Calculated properties

formula, symmetry, system, theory, remark, result
ordered LaP0.2Sb0.8, I4/mmm, "neutral antimony monovacancy (site 2 of 2), relative to the pure elements, supercell of 30 atoms", SevenNet-l3i5 (machine-learned potential), -, formation enthalpy 2.67 eV
Nb9Pd26Au, I4/mmm, -, HSE06, -, density of states N(E) averaged over approximately E_F ± 0.4 eV 0.368 states/eV per atom
L21 FeCo2Si, -, "substitutional magnesium impurity at the iron site, sublattice concentration 1/8", PBEsol+DMFT, -, largest long-lived d-shell local moment in the paramagnetic state 2.495 Bohr magnetons; highest instantaneous on-site magnetic moment of the d electrons 2.705 Bohr magnetons
H3OBr, -, "neutral hydrogen monovacancy in a sheet, 35-atom host supercell", HISS, -, calculated largest energy gap near the Fermi level 3.904 eV; calculated gap between the highest occupied and lowest unoccupied levels 2.552 eV; total magnetic moment per cell 1 Bohr magnetons; largest local magnetic moment (spin contribution) 0.479 Bohr magnetons
V2BiDyO8, I-4m2, -, r2SCAN+SOC, -, largest local magnetic moment (spin contribution) 4.807 Bohr magnetons; maximum absolute site-resolved orbital moment m_orb 0.455 Bohr magnetons
ZnMg2N2, C2/m, "(100) face, 13.9 Å thick film", BEEF-vdW, doubtful: it includes the strain energy of another functional's geometry, surface energy σ 1.06 J/m^2
VZrAt6, P-31m, "neutral antisite zirconium on the astatine sublattice, 24-atom host supercell", MGGAC, -, largest local magnetic moment (spin contribution) 2.678 Bohr magnetons
UIr2Ge2, P4/nmm, "(100) surface, 4.1 Å film", HSE06, not the ground state; doubtful: it includes the strain energy of another functional's geometry, surface energy σ 1.45 J/m^2
BiSc4Te2Se, P2/m, "substitutional iodine impurity at the selenium site, sublattice concentration 1/4", rMS-RPBEl, doubtful: it includes the strain energy of another functional's geometry, substitution energy E_sub 2.24 eV
PoSe3, Im-3m, "substitutional indium impurity at the polonium site, sublattice concentration 1/16", PBEsol, "doubtful: the k-mesh, or the interpolation on it, may be too coarse", density of states N(E) averaged over approximately E_F ± 0.4 eV 0.421 states/eV per atom
Sc2Sb, P4/nmm, -, HSE06, -, density of states N(E) averaged over approximately E_F ± 0.2 eV 0.694 states/eV per atom
PdZrSi, P-62m, "(10-10) face, 22.8 Å thick film", MS1, -, E_vac − E_F 3.12 eV
Mn2CoNi12, C2/m, -, MEAM (force field), -, cell volume per atom 11.1 Å³ per atom
In4BSb5, Cm, -, TM, -, density of states N(E) averaged over approximately E_F ± 0.4 eV 0.075 states/eV per atom
Ga4CaO7, C2/c, "substitutional molybdenum impurity at the calcium site, sublattice concentration 1/4", HSE06, -, calculated largest energy gap near the Fermi level 2.436 eV; calculated gap between the highest occupied and lowest unoccupied levels 1.046 eV; total magnetic moment per cell 4 Bohr magnetons; largest local magnetic moment (spin contribution) 2.603 Bohr magnetons
Ba3Ag8Ga3, P-1, -, r2SCAN, -, density of states N(E) averaged over approximately E_F ± 0.4 eV 0.475 states/eV per atom
Hf5Si3, P63/mcm, "Pb substituting for Si, 1 in 12", r2SCAN, -, density of states N(E) averaged over approximately E_F ± 0.4 eV 0.466 states/eV per atom
Ni5Pd3Ge4, Pm, -, HSE06, -, density of states N(E) averaged over approximately E_F ± 0.4 eV 0.335 states/eV per atom
TaLaSi3, P63/mmc, "(11-20) face, 12.4 Å thick film", optB88-vdW, -, density of states N(E) averaged over approximately E_F ± 0.2 eV 0.604 states/eV per atom
Pt3CaB, P-6m2, "substitutional carbon impurity at the boron site, sublattice concentration 1/6", PBEsol, -, substitution energy E_sub 2.86 eV
CrB-type YSi, -, "(001) face, 17.1 Å thick film", LDA, -, density of states N(E) averaged over approximately E_F ± 0.2 eV 0.605 states/eV per atom
Y2Pt3NiGe4, C222, "Al substituting for Ge (site 2 of 3), 1 in 12", PBEsol, -, lattice parameter along the a axis 5.848 angstrom; b lattice parameter 5.869 angstrom; lattice constant c 10.23 angstrom; mean dopant-site bond length (CN = 8) 2.699 angstrom; volume change per atom 0.164 %
Zr2PtPdGa2, P-6m2, "neutral Ga vacancy (next to 3 Pt), 36-atom cell", r2SCAN+SOC, -, density of states N(E) averaged over approximately E_F ± 0.4 eV 0.651 states/eV per atom
Ga2Rh3Mn, P-3m1, "(11-20) face, 6.3 Å thick film", PBEsol, -, density of states N(E) averaged over approximately E_F ± 0.2 eV 0.697 states/eV per atom; spin polarisation in the vicinity of the Fermi level 25.37 %; largest local magnetic moment (spin contribution) 3.901 Bohr magnetons
Ag2BeSiTe4, I-4, -, r2SCAN, -, effective mass of electrons 0.30 m0
PtSn2S6, C2/m, -, r2SCAN+rVV10, -, effective mass of electrons 0.46 m0
NiAuSb, F-43m, "neutral antimony monovacancy, 24-atom host supercell", PBEsol+DMFT, -, largest long-lived d-shell local moment in the paramagnetic state 0.123 Bohr magnetons; highest instantaneous on-site magnetic moment of the d electrons 0.974 Bohr magnetons
Mo2WNb, F-43m, "substitutional zirconium impurity at the tungsten site, sublattice concentration 1/8", r2SCAN, -, substitution energy E_sub 0.45 eV
CoRh, P4/mmm, -, PBEsol, -, B_0 232 GPa
InAgSe2, R-3m, "substitutional scandium impurity at the indium site, sublattice concentration 1/7", r2SCAN, -, density of states N(E) averaged over approximately E_F ± 0.4 eV 0.209 states/eV per atom
AgYS2, P3m1, -, r2SCAN+D3(BJ)-ATM, -, m_h* (harmonic average over directions) 0.991 m0
Hf3Se2Te4, P3m1, "neutral hafnium monovacancy (site 2 of 3), 36-atom host supercell", r2SCAN+D3(BJ), -, average outward displacement of the defect's nearest neighbors -0.007 angstrom; max. displacement of host atoms 0.102 angstrom